{"formula": "CoUS₃", "sg": "Pnma, no. 62", "case": "neutral Co vacancy, cobalt-rich environment", "xc": "r²SCAN", "unrelaxed defect formation energy [eV]": 1.29, "change in net magnetic moment [Bohr magnetons]": -3}
{"formula": "ScCuSi", "sg": "P6̄2m, no. 189", "case": "neutral Cu vacancy, copper-rich environment", "xc": "r²SCAN", "unrelaxed defect formation energy [eV]": 1.83, "change in net magnetic moment [Bohr magnetons]": 0.0}
{"formula": "Sc₂SiS", "sg": "Cmcm, no. 63", "case": "neutral Sc vacancy, Wyckoff 4c, x = 0, y = 0.32, z = 0.25, scandium-rich", "xc": "r²SCAN", "unrelaxed defect formation energy [eV]": 2.17, "change in net magnetic moment [Bohr magnetons]": 0.0}
{"formula": "SrRh₆Sn₃Sb", "sg": "P6̄m2, no. 187", "case": "neutral Rh vacancy, rhodium-rich environment, crystallographic site 3k at (x, y, z) = (0.21, 0.79, 0.5)", "xc": "r²SCAN", "unrelaxed defect formation energy [eV]": 0.91, "change in net magnetic moment [Bohr magnetons]": 0.0}
{"formula": "beta-Ca2SiO4", "sg": "P21/c", "case": "neutral O vacancy, site 4e at 0.28 0.51 0.06, O-rich", "xc": "r²SCAN", "unrelaxed defect formation energy [eV]": 6.31, "change in net magnetic moment [Bohr magnetons]": 0.0}
{"formula": "Ni2Si", "sg": "Pnma", "case": "neutral Ni vacancy, site 4c at 0.17 0.25 0.56, Ni-rich", "xc": "r²SCAN", "unrelaxed defect formation energy [eV]": 1.39, "change in net magnetic moment [Bohr magnetons]": 0.0}
{"formula": "Sc₅Rh₂In₄", "sg": "Pbam, no. 55", "case": "neutral Rh vacancy, rhodium-rich environment", "xc": "r²SCAN", "unrelaxed defect formation energy [eV]": 2.16, "change in net magnetic moment [Bohr magnetons]": 0.0}
{"formula": "anduoite (ruthenium diarsenide)", "case": "neutral Ru vacancy, ruthenium-rich environment", "xc": "r²SCAN", "unrelaxed defect formation energy [eV]": 3.69, "change in net magnetic moment [Bohr magnetons]": 0.0}
{"formula": "Gd₂GeO₅", "sg": "P2₁/c, no. 14", "case": "neutral Ge vacancy, germanium-rich environment", "xc": "r²SCAN", "unrelaxed defect formation energy [eV]": 11.46, "change in net magnetic moment [Bohr magnetons]": 2}
{"formula": "NbPd₉Cu₂", "sg": "P4/mmm, no. 123", "case": "neutral Cu vacancy, copper-rich environment", "xc": "r²SCAN", "unrelaxed defect formation energy [eV]": 1.34, "change in net magnetic moment [Bohr magnetons]": 0.0}
{"formula": "Y₂AlGe₃", "sg": "Pnma, no. 62", "case": "neutral Y vacancy, Wyckoff 4c, x = 0.17, y = 0.25, z = 0.41, yttrium-rich", "xc": "r²SCAN", "unrelaxed defect formation energy [eV]": 3.14}
{"formula": "Sc4MgGa5", "sg": "P4/mmm", "case": "neutral Mg vacancy, Mg-rich", "xc": "r²SCAN", "unrelaxed defect formation energy [eV]": 0.73, "change in net magnetic moment [Bohr magnetons]": 0.0}
{"formula": "SbSiSe3", "sg": "R-3", "case": "neutral Si vacancy, Si-rich", "xc": "r2SCAN+rVV10", "unrelaxed defect formation energy [eV]": 3.88, "change in net magnetic moment [Bohr magnetons]": 0.0}
{"formula": "Gd3ONSe2", "sg": "C2/m", "case": "neutral O vacancy, O-rich", "xc": "r²SCAN", "unrelaxed defect formation energy [eV]": 6.69}
{"formula": "Rh₃In₂S₂ shandite", "case": "neutral Rh vacancy, rhodium-rich environment", "xc": "r²SCAN", "unrelaxed defect formation energy [eV]": 2.00, "change in net magnetic moment [Bohr magnetons]": 0.0}
{"formula": "Y₄TiSi₂O₉F₆", "sg": "Cmcm, no. 63", "case": "neutral F vacancy, Wyckoff 4c, x = 0, y = 0.3, z = 0.25, fluorine-rich", "xc": "r²SCAN", "unrelaxed defect formation energy [eV]": 5.76}
{"formula": "Ir₂CuAl₄", "sg": "R3̄m, no. 166", "case": "neutral Al vacancy, Wyckoff 6c, x = 0, y = 0, z = 0.39, aluminum-rich", "xc": "r²SCAN", "unrelaxed defect formation energy [eV]": 2.20, "change in net magnetic moment [Bohr magnetons]": 0.0}
{"formula": "SnP", "sg": "I4mm", "case": "neutral P vacancy, P-rich", "xc": "r²SCAN", "unrelaxed defect formation energy [eV]": 1.34}
{"formula": "hexavanadium tridecaoxide", "sg": "C2/m, no. 12", "case": "neutral O vacancy, Wyckoff 4i, x = 0.11, y = 0, z = 0.8, oxygen-rich growth", "xc": "r2SCAN+U", "unrelaxed defect formation energy [eV]": 4.40, "change in net magnetic moment [Bohr magnetons]": 2}
{"formula": "lanthanum(III) molybdate", "sg": "P4̄2₁m, no. 113", "case": "neutral O vacancy, Wyckoff position 8f (0.01, 0.77, 0.7), in the O-rich limit", "xc": "r²SCAN", "unrelaxed defect formation energy [eV]": 5.47, "change in net magnetic moment [Bohr magnetons]": 0.0}
{"formula": "TiGeO₄", "sg": "Cmmm, no. 65", "case": "neutral Ge vacancy, germanium-rich environment", "xc": "r²SCAN", "unrelaxed defect formation energy [eV]": 12.83, "change in net magnetic moment [Bohr magnetons]": 2}
{"formula": "BiInTe", "sg": "Pnma", "case": "neutral Te vacancy, Te-rich", "xc": "r2SCAN+rVV10", "unrelaxed defect formation energy [eV]": 2.90, "change in net magnetic moment [Bohr magnetons]": 0.0}
{"formula": "TlSe-type InGaTe2", "sg": "I4/mcm", "case": "neutral Te vacancy, Te-rich", "xc": "r2SCAN+rVV10", "remark": "Another defect let the crystal relax to a form that is 18 meV per atom lower, so the crystal is unstable at 0 K, and these numbers are for the undistorted form", "unrelaxed defect formation energy [eV]": 2.75}
{"formula": "BaSi2O5", "sg": "C2/c", "case": "neutral O vacancy, site 8f at 0.07 0.12 0.18, O-rich", "xc": "r²SCAN", "unrelaxed defect formation energy [eV]": 6.69, "change in net magnetic moment [Bohr magnetons]": 0.0}
{"formula": "SrGeO3", "sg": "P-1", "case": "neutral Sr vacancy, site 2i at 0.42 0.84 0.99, Sr-rich", "xc": "r²SCAN", "unrelaxed defect formation energy [eV]": 11.68, "change in net magnetic moment [Bohr magnetons]": 2}
{"formula": "orthorhombic La-327", "sg": "Cmcm, no. 63", "case": "neutral O vacancy, Wyckoff 4c, x = 0, y = 0.69, z = 0.25, oxygen-rich", "xc": "r2SCAN+U", "unrelaxed defect formation energy [eV]": 3.52, "change in net magnetic moment [Bohr magnetons]": 2}
{"formula": "TlIn₃F₁₀", "sg": "Pmma, no. 51", "case": "neutral F vacancy, Wyckoff 4i, x = 0.04, y = 0, z = 0.32, fluorine-rich growth", "xc": "r²SCAN", "unrelaxed defect formation energy [eV]": 5.50}
{"formula": "La3Ir2", "sg": "R-3", "case": "neutral La vacancy, site 3a at 0 0 0, La-rich", "xc": "r²SCAN", "unrelaxed defect formation energy [eV]": 2.31}
{"formula": "TaCoP", "sg": "Pnma, no. 62", "case": "neutral Co vacancy, cobalt-rich environment", "xc": "r²SCAN", "unrelaxed defect formation energy [eV]": 1.02, "change in net magnetic moment [Bohr magnetons]": -2.8}
{"formula": "ScRuSi", "sg": "P-62m", "case": "neutral Si vacancy, site 2d at 1/3 2/3 0.5, Si-rich", "xc": "r²SCAN", "unrelaxed defect formation energy [eV]": 3.37}
{"formula": "Ca6Al7O16", "sg": "I-43d", "case": "neutral Ca vacancy, Ca-rich", "xc": "r²SCAN", "unrelaxed defect formation energy [eV]": 3.65}
{"formula": "alumotantite (aluminium tantalate)", "case": "neutral O vacancy, under oxygen-rich conditions, 8d position at fractional coordinates 0.23, 0.19, 0.08", "xc": "r²SCAN", "unrelaxed defect formation energy [eV]": 7.08, "change in net magnetic moment [Bohr magnetons]": 0.0}